Calculated properties

Task: estimate the PBE+U result for RbMnCrF6 (Imma).
Answer: lattice constant a 7.520 Å, lattice constant b 7.526 Å and lattice constant c 10.72 Å

Q: What does PBEsol give for CuSbC₂O₆ (R3̄)?
A: The lattice constant a is 4.884 Å, the lattice constant c is 16.05 Å, the density is 4.588 g/cm³, the mean distance to the nearest neighbour is 1.491 Å, the shortest distance from Sb to its first shell of neighbours is 2.324 Å and the longest distance from Sb to its first shell of neighbours is 2.324 Å.

Q: What does PBEsol give for Sn3Ge3Si2 (Pmm2) (+2% uniaxial strain along [010])?
A: The lattice constant a is 4.172 Å, the lattice constant b is 4.307 Å, the lattice constant c is 11.82 Å, the density is 4.925 g/cm³, the mean distance to the nearest neighbour is 2.543 Å and the shortest distance from Si to its first shell of neighbours is 2.467 Å.

Q: What does PBE+D3(BJ) give for Sn₂S₂SeTe (P3m1) (under biaxial strain of +2% in the (0001) plane)?
A: The lattice constant a is 3.875 Å, the lattice constant c is 11.78 Å, the density is 5.507 g/cm³, the mean distance to the nearest neighbour is 2.712 Å, the shortest distance from S to its first shell of neighbours is 2.646 Å and the longest distance from S to its first shell of neighbours is 2.647 Å.

Task: estimate the r²SCAN result for Sn₂ZrHfS₈ (C2/m) (+1% [010] uniaxial strain).
Answer: lattice constant a 12.76 Å, lattice constant b 7.417 Å, lattice constant c 7.340 Å, density 4.438 g/cm³, mean distance to the nearest neighbour 2.557 Å and shortest distance from Zr to its first shell of neighbours 2.570 Å

In experiments on Ag (Fm-3m), a = 4.1 Å and the density is 10.53 g/cm³ (fcc).
Task: estimate the PBEsol result for 3C-Ag.
Answer: lattice constant a 4.055 Å, density 10.75 g/cm³ and mean distance to the nearest neighbour 2.867 Å

Q: What does PBEsol give for Al₂Co (P3̄m1) (at 2 GPa)?
A: The lattice constant a is 2.743 Å, the lattice constant c is 6.038 Å, the density is 4.766 g/cm³, the mean distance to the nearest neighbour is 2.419 Å, the shortest distance from Co to its first shell of neighbours is 2.419 Å and the longest distance from Co to its first shell of neighbours is 2.419 Å.

Q: What does PBEsol give for Al₂CuPt (P2₁)?
A: The lattice constant a is 4.729 Å, the lattice constant b is 4.872 Å, the lattice constant c is 4.823 Å, the density is 9.345 g/cm³, the mean distance to the nearest neighbour is 2.527 Å and the β of the conventional cell is 91.11 °.

Measurements on unstrained Ti2N (P42/mnm) find a density of 4.913 g/cm³ (X-ray density). Measurements on unstrained Ti2N (δ, I41/amd) find a = 4.149, c = 8.786 Å.
Q: What does PBEsol give for delta′-Ti₂N (I4₁/amd) (under biaxial strain of +3% in the (001) plane)?
A: The lattice constant a is 4.229 Å, the lattice constant c is 8.612 Å, the density is 4.732 g/cm³, the mean distance to the nearest neighbour is 2.008 Å, the shortest distance from N to its first shell of neighbours is 2.008 Å and the longest distance from N to its first shell of neighbours is 2.120 Å.

Q: What does PBE give for Co3NiSb2As6 (P2/m)?
A: The lattice constant a is 5.051 Å, the lattice constant b is 3.390 Å, the lattice constant c is 12.07 Å and the β of the conventional cell is 91.20 °.

Q: What does PBEsol give for MoWN₂ (P3m1)?
A: The lattice constant a is 2.836 Å, the lattice constant c is 11.41 Å, the density is 12.87 g/cm³, the mean distance to the nearest neighbour is 2.147 Å, the shortest distance from W to its first shell of neighbours is 2.123 Å and the longest distance from W to its first shell of neighbours is 2.231 Å.

Task: estimate the r²SCAN result for Ru₂VTa (P4/mmm).
Answer: lattice constant a 2.944 Å, lattice constant c 6.738 Å, density 12.35 g/cm³, mean distance to the nearest neighbour 2.615 Å, shortest distance from Ru to its first shell of neighbours 2.547 Å and longest distance from Ru to its first shell of neighbours 2.944 Å